Calculated properties

1. Mg2LaTaO6 [R-3]: hybrid DFT (HSE06) (remark: without LO-TO splitting) maximum zone-center phonon frequency (no LO-TO splitting) 786 cm-1
2. BaSr2S3 [P-3m1]: hybrid DFT (HSE06) volume per atom 29.2 Å³ per atom
3. Al2NbTi [Pmn21]: rSCAN electronic density of states near the Fermi level (within about 0.4 eV) 0.608 states/eV per atom
4. GaAl2PO7 [Cm]: SevenNet-0 (machine-learned potential) volume per atom 10.8 Å³ per atom
5. VMoSi3Ge [Cm], +1.5% biaxial strain in the (100) plane: r²SCAN+SOC volume per atom 13.8 Å³ per atom
6. GaY2Si2 [P4/mbm]: DFT (r2SCAN) (remark: doubtful: the k-mesh, or the interpolation on it, may be too coarse) electronic density of states near the Fermi level (within about 0.2 eV) 0.364 states/eV per atom
7. Ni3PdSi4 [Amm2]: DFT (PBEsol) lowest optical-branch frequency at the BZ center (negative for an imaginary mode) 122.6 cm-1, electron-phonon interaction constant lambda 0.254, conduction-electron mean free path at room temperature 12.40 nm
8. SrKCO3F [P-6m2]: SevenNet-l3i5 (machine-learned potential) formation enthalpy -2.46 eV/atom
9. In3NAs2 [P3m1]: DFT (r2SCAN) volume per atom 23.9 Å³ per atom
10. Bi2Te3-type diindium tritelluride, uniaxial [11-20] strain of +4.5%, laterally clamped: HSE06+D3(BJ) electronic density of states near the Fermi level (within about 0.2 eV) 0.170 states/eV per atom, strain energy per atom 15.45 meV/atom, uniaxial stress σ (positive in tension) 3.534 GPa
11. CaTe (calcium monotelluride) [F-43m]: DFT (PBEsol) (remark: without LO-TO splitting) maximum zone-center phonon frequency (no LO-TO splitting) 177 cm-1
12. BaCa3Al8 [P3m1]: DFT (r2SCAN) formation enthalpy -0.29 eV/atom
13. NaLi2BiBr6 [R-3]: PET-OMat-S (machine-learned potential) G_H 9.04 GPa, E_Hill 22.04 GPa, stiffness matrix element C11 31.23 GPa, stiffness matrix element C12 9.63 GPa, stiffness matrix element C13 5.82 GPa, stiffness matrix element C33 18.17 GPa
14. K3Zn2F7 [I4/mmm], +1.6% biaxial strain in the (100) plane: r²SCAN+D3(BJ) orientationally averaged electronic relative permittivity ε_r,∞ 2.151, polarization-averaged long-wavelength refractive index 1.467
15. MgCaRb2F6 [Fm-3m]: PBE0-1/3 calculated bandgap 10.95 eV
16. Al7Ru [Cmmm]: DFT (PBEsol) compression modulus 116 GPa
17. CdRh5 [P4/mmm], +2.4% axial strain in the [110] direction: DFT (PBEsol) lowest optical-branch frequency at the BZ center (negative for an imaginary mode) 80.24 cm-1
18. zinc-blende AlAs [F-43m], +1.2% shear strain between [001] and [110]: MACE-MPA-0+D3(BJ) (machine-learned potential) strain energy per atom 0.500 meV/atom, shear stress 0.589 GPa
19. Sc4Te7Se [P1]: hybrid DFT (HSE06) formation enthalpy -1.22 eV/atom
20. Lu4SnC2Bi [P-6m2]: DFT (PBEsol) volume per atom 20.1 Å³ per atom
21. La4Pd3O8 [I4/mmm], -0.8% biaxial strain in the (001) plane: MACE-MPA-0 (machine-learned potential) (remark: without LO-TO splitting) maximum zone-center phonon frequency (no LO-TO splitting) 573 cm-1
22. Ge2S3 [R-3], -1% axial strain in the [0001] direction: rVV10 lowest optical-branch frequency at the BZ center (negative for an imaginary mode) 72.93 cm-1
23. CdAs2 (cadmium diarsenide) [P43212]: DFT (r2SCAN) (remark: without LO-TO splitting) maximum zone-center phonon frequency (no LO-TO splitting) 266 cm-1
24. Al2Ga3BAs6 [P3m1]: DFT (r2SCAN) calculated E_g (direct) 0.327 eV